[r²SCAN] K3NpSi2O8 in C2/m: net magnetization = 0.11 T
[HSE] NaOsF₆ in Fm3̄m, cubic: calculated band gap = 3.65 eV
[r2SCAN+rVV10] Sb₂Se in C2/m, monoclinic: absorption cross section per particle volume (C_abs/V) for a small sphere immersed in water, 400 to 700 nm = 9.0 μm²/μm³, absorption cross section per particle volume (C_abs/V) for a small sphere immersed in water, 700 to 1350 nm = 3.5 μm²/μm³
[r2SCAN+rVV10] VSbSe in C2/m, monoclinic: electric field gradient V_zz at V = 2.37 ×10²¹ V/m², EFG asymmetry (V) = 0.83, abs(C_Q) for V = 2.98 MHz, V NQR frequency ν_NQR (highest line) = 0.593 MHz, electric field gradient V_zz at Sb = -35.7 ×10²¹ V/m², EFG asymmetry (Sb) = 0.12
[r2SCAN+rVV10] Ba₄PAt₃ in Cmmm, orthorhombic: reflectance at a wavelength of 450 nm = 15 %, reflectance at a wavelength of 550 nm = 14 %, reflectance at a wavelength of 633 nm = 7 %, reflectance at a wavelength of 650 nm = 6 %
[r²SCAN] YSc₂Pd₄Al in R3̄m, rhombohedral: ρλ along the worst axis = 17.6 ×10⁻¹⁶ Ω m²
[HSE] RbPdScCl₆ in P312, trigonal: calculated band gap = 2.65 eV
[r²SCAN] MoGeSi in P4/nmm: CIELAB lightness L* = 74, CIE a* = 0.00, color parameter b* = -4, C* (CIELAB color) = 4
[r²SCAN] YbPdAuSi2 in I-4m2: ρλ along the worst axis = 13.4 ×10⁻¹⁶ Ω m²
[r²SCAN] Y₂BiTeO₈ in Cmmm, orthorhombic: calculated band gap = 0.00 eV
[r²SCAN] Hf2AlN MAX phase in P63/mmc: real relative permittivity (n² − k²) at 633 nm = 3.7, Im(ε) at 633 nm = 16
[r²SCAN] K₂AgPbF₆ in P2₁/c, monoclinic: ω_p = 2.14 eV, √⟨v_F²⟩ = 4.12 ×10⁵ m/s, electrical resistivity times electron MFP = 44.3 ×10⁻¹⁶ Ω m², minimum plasma frequency = 2.09 eV, highest plasma frequency ω_p in any direction = 2.19 eV, electrical resistivity times electron mean free path (ρ·λ) for transport along the best axis = 42.6 ×10⁻¹⁶ Ω m²